- hydroxylated hexagonal La2O3(0001), with 10.0 OH per nm², Si atom (in Cl5Si2; bonded to 2 Cl and Si, and to O of the surface) of the adsorbed product of the step O-H* + Si2Cl6 → O-Si(SiCl3)Cl2* + HCl (SiCl3 = trichlorosilyl), coverage 0.83 per nm²: r2SCAN ΔSCF on r2SCAN+rVV10 geometries (remark: not checked against measurements; one of several forms of this termination; the surface is metastable, as it has a lower form; the product may have lower forms; a little less sure, as it converged slowly) core-level Si 2p3/2 binding-energy shift (relative to Si bonded to 3 Cl and Si in gaseous Si2Cl6) -3.74 eV, final-state (screening) part of the Si 2p3/2 shift (relative to Si bonded to 3 Cl and Si in gaseous Si2Cl6) -0.95 eV
- TiO2(001) (anatase, hydroxylated, terminal OH at 4.7 nm⁻²), Si atom (bonded to 2 N and 2 C) of intact adsorbed SiMe2(NMe2)2, adsorption density 0.78 nm⁻²: PBEsol ΔSCF on r2SCAN+rVV10 geometries (remark: not checked against measurements; the real surface's full reconstruction is left out; at best metastable, as a reacted form is lower) core-level Si 2p3/2 binding-energy shift (relative to Si bonded to 2 N and 2 C in gaseous SiMe2(NMe2)2) 0.13 eV
- (2×2)-O/Ru(0001) (0.25 ML, hcp hollow), Si atom (bonded to H and 2 N, and to 2 Ru of the surface) of intact adsorbed SiH2(NEt2)2, adsorption density 0.57 nm⁻²: r2SCAN ΔSCF on r2SCAN+rVV10 geometries (remark: not checked against measurements; partly dissociated, with a bond stretched by over 18%; at best metastable, as a reacted form is lower; a bond of the surface opens) core-level Si 2p3/2 binding-energy shift (relative to Si bonded to 2 H and 2 N in gaseous SiH2(NEt2)2, after adding the adsorbate-free surface's work function) -0.31 eV, initial-state part of the Si 2p3/2 shift (relative to Si bonded to 2 H and 2 N in gaseous SiH2(NEt2)2, after adding the adsorbate-free surface's work function) 2.41 eV, final-state (screening) part of the Si 2p3/2 shift (relative to Si bonded to 2 H and 2 N in gaseous SiH2(NEt2)2, after adding the adsorbate-free surface's work function) -2.72 eV
- clean β-Si3N4(0001) surface, Si atom (bonded to 2 H and 2 N, and to N of the surface) of intact adsorbed SiH2(NEt2)2, adsorption density 0.67 nm⁻²: PBEsol ΔSCF on r2SCAN+rVV10 geometries (remark: not checked against measurements; the surface is metastable, as it has a lower form; partly dissociated, with a bond stretched by over 18%; at best metastable, as a reacted form is lower) core-level Si 2p3/2 binding-energy shift (relative to Si bonded to 2 H and 2 N in gaseous SiH2(NEt2)2) 0.61 eV
- pristine Ta(110), Si atom (in ClSi; bonded to Cl, and to 4 Ta of the surface) of reacted SiCl4 (split into ClSi (on Ta) and 3 × Cl (on Ta)), adsorption density 0.81 nm⁻²: PBEsol ΔSCF on r2SCAN+rVV10 geometries (remark: not checked against measurements; other products may be lower) core-level Si 2p3/2 binding-energy shift (relative to Si bonded to 4 Cl in gaseous SiCl4, after adding the adsorbate-free surface's work function) -5.96 eV
- bare TiN(100), Si atom (in Br3Si; bonded to 3 Br, and to Ti of the surface) of reacted SiBr4 (split into Br3Si (on Ti) and Br (on Ti)), coverage 0.86 per nm²: RPBE ΔSCF on r2SCAN+rVV10 geometries (remark: not checked against measurements; other products may be lower) core-level Si 2p3/2 binding-energy shift (relative to Si bonded to 4 Br in gaseous SiBr4, after adding the adsorbate-free surface's work function) -5.18 eV
- bare NiSi (010) substrate (Pnma axes, b < a, c), Si atom (bonded to 2 C and 2 Cl) of intact adsorbed SiMe2Cl2, adsorption density 0.89 nm⁻²: r2SCAN ΔSCF on r2SCAN+rVV10 geometries (remark: not checked against measurements; the thin slab distorts; the surface is metastable, as it has a lower form; at best metastable, as a reacted form is lower) core-level Si 2p3/2 binding-energy shift (relative to Si bonded to 2 C and 2 Cl in gaseous SiMe2Cl2, after adding the adsorbate-free surface's work function) -0.74 eV, initial-state part of the Si 2p3/2 shift (relative to Si bonded to 2 C and 2 Cl in gaseous SiMe2Cl2, after adding the adsorbate-free surface's work function) 1.14 eV, final-state (screening) part of the Si 2p3/2 shift (relative to Si bonded to 2 C and 2 Cl in gaseous SiMe2Cl2, after adding the adsorbate-free surface's work function) -1.88 eV
- pristine Co(0001), Si atom (bonded to 2 H, and to 3 Co of the surface; one of 2 alike) of intact adsorbed Si2H6, adsorption density 1.19 nm⁻²: RPBE ΔSCF on r2SCAN+rVV10 geometries (remark: not checked against measurements; partly dissociated, with a bond stretched by over 18%; at best metastable, as a reacted form is lower) core-level Si 2p3/2 binding-energy shift (relative to Si bonded to 3 H and Si in gaseous Si2H6, after adding the adsorbate-free surface's work function) -1.92 eV
- OH-terminated α-Al2O3(0001) with terminal and bridging OH densities of 5.1 and 5.1 nm⁻², respectively, Si atom (in SiH3; bonded to 3 H, and to O of the surface) of the adsorbed product of the step O-H* + SiH3(NiPr2) → O-SiH3* + HNiPr2, adsorption density 0.73 nm⁻²: HSE06 ΔSCF on r2SCAN+rVV10 geometries (remark: not checked against measurements; the product may have lower forms) core-level Si 2p3/2 binding-energy shift (relative to Si bonded to 3 H and N in gaseous SiH3(NiPr2)) 0.15 eV
- pristine (001) facet of m-HfO2, Si atom (bonded to 3 C and Cl) of intact adsorbed SiMe3Cl, adsorption density 0.95 nm⁻²: HSE06 ΔSCF on r2SCAN+rVV10 geometries (remark: not checked against measurements; the surface is metastable, as it has a lower form; at best metastable, as a reacted form is lower; a bond of the surface opens) core-level Si 2p3/2 binding-energy shift (relative to Si bonded to 3 C and Cl in gaseous SiMe3Cl) 0.63 eV
- (101) face of alpha-cristobalite SiO2 with 2.4 O-bound trimethylsilyl groups and 2.4 OH groups per square nanometre, Si atom (in Cl2Si; bonded to 2 Cl, and to C and Si of the surface) of reacted SiCl2 (turned into CH3Cl2Si (with CH3 from the slab, on Si)), adsorption density 0.61 nm⁻²: HSE06 ΔSCF on r2SCAN+rVV10 geometries (remark: not checked against measurements; one of several forms of this termination; other products may be lower) core-level Si 2p3/2 binding-energy shift (relative to Si bonded to 2 Cl in gaseous SiCl2) -2.92 eV
- bare InP(110), Si atom (in ClH2Si; bonded to 2 H and Cl, and to P of the surface) of reacted SiH2Cl2 (split into ClH2Si (on P) and Cl (on In)), coverage 0.68 per nm²: PBEsol ΔSCF on r2SCAN+rVV10 geometries (remark: not checked against measurements; other products may be lower) core-level Si 2p3/2 binding-energy shift (relative to Si bonded to 2 H and 2 Cl in gaseous SiH2Cl2) -2.38 eV